amorphous Ta2O5 surface bearing 4.7 OH groups per nm², MoO2Cl2 adsorbed on a full inhibitor layer of ethanol (bound by EtOH + OH* → C2H5O* + H2O; 4.7 per nm²), less one molecule per cell,, slab cell with a surface area of 1.27 nm² | transition-state theory on rev-vdW-DF2//r²SCAN+rVV10 (remark: not checked against measurements; one patch of a glass that a learned potential made; the slab has a lower form; with estimated vibrations) | Arrhenius activation energy of molecular desorption (400 °C) 0.88 eV | log10 of the rate constant of molecular desorption in s⁻¹ (250 °C) 10.3 | log10 of the rate constant of molecular desorption in s⁻¹ (400 °C) 12.2
short-circuited Cu(110)/wurtzite AlN(0001)/Cu(110) capacitor, t_FE = 8 cation layers, Cu (fcc) strained to the FE, abrupt interfaces, single domain, P pointing toward higher layer numbers | r²SCAN+rVV10 (remark: not checked against measurements) | mean cation Bader charge in cation plane 1 2.41 e | mean cation Bader charge in cation plane 2 2.41 e | mean cation Bader charge in cation plane 3 2.41 e | mean cation Bader charge in cation plane 4 2.41 e | mean cation Bader charge in cation plane 5 2.41 e | mean cation Bader charge in cation plane 6 2.41 e
bare amorphous InGaZnO4, C atom (bonded to 3 H and Si; C-Si 1.85 Å) of intact adsorbed SiMe3(NHSiMe3), coverage 0.86 per nm² | HSE06 ΔSCF on r²SCAN+rVV10 geometries (remark: its lab check passed, but had no case like this; one small patch, and a learned potential made the glass; a bond of the surface opens) | core-level C 1s binding energy (from the vacuum level of the adsorbate-free surface, calibrated to one measured line) 289.36 eV
amorphous In-Ga-Zn oxide (In:Ga:Zn = 3:1:2), O atom (neighbours Zn at 1.87 Å (which has 4 O), Ga at 1.97 Å (5 O), In at 2.13 Å (6 O), In at 2.34 Å (7 O)), defect-free, quenched sample 6 | r²SCAN ΔSCF (remark: not checked against measurements; a learned potential made the glass) | core-level O 1s binding-energy shift (relative to its element's mean in the defect-free film) 0.18 eV
the gas-phase reaction InMe2(iPr) → InHMe2 + propene | ωB97M(2)//PBE0-D3(BJ) (remark: not checked against measurements) | activation enthalpy at 298 K (one step) 150.6 kJ/mol
gas-phase reaction HF + SiH(NH2)3 → H2 + SiF(NH2)3, second reactant: a molecular model of a hydride on nitride; surface modeled: silicon nitride | transition-state theory with Eckart tunneling on CCSD(T)//ωB97X-D3(BJ) (remark: not checked against measurements) | log10 of the rate constant in cm³ molecule⁻¹ s⁻¹ (100 °C, high-pressure limit) -26.9 | log10 of the rate constant in cm³ molecule⁻¹ s⁻¹ (200 °C, high-pressure limit) -24.2 | log10 of the rate constant in cm³ molecule⁻¹ s⁻¹ (300 °C, high-pressure limit) -22.3 | log10 of the rate constant in cm³ molecule⁻¹ s⁻¹ (400 °C, high-pressure limit) -21.0
perovskite BaTiO3 with 6 Hf for Ti in 8 formula units, one quasi-random cell, stress-free, space group P4mm, pseudocubic axes a ≤ b ≤ c | r²SCAN+rVV10 (remark: not checked against measurements; includes local shifts around the defects) | mean polar displacement of Ti along a 0.000 Å | mean polar displacement of Ti along b 0.000 Å | mean polar displacement of Ti along c 0.163 Å
zircon-type O4SiZr, fluorine-for-oxygen substitution, net charge +1 e | r2SCAN meta-GGA | Bader charge of O (mean over 2 atoms 2.8 Å from the defect's centre) -1.48 e | Bader charge of O (mean over 2 atoms 2.9 Å from the defect's centre) -1.48 e | Bader charge of O (mean over 2 atoms 3.1 Å from the defect's centre) -1.48 e | Bader charge of Si (one atom 3.2 Å from the defect's centre) 3.19 e | Bader charge of O (one atom 3.3 Å from the defect's centre) -1.49 e | Bader charge of O (one atom 4.2 Å from the defect's centre) -1.46 e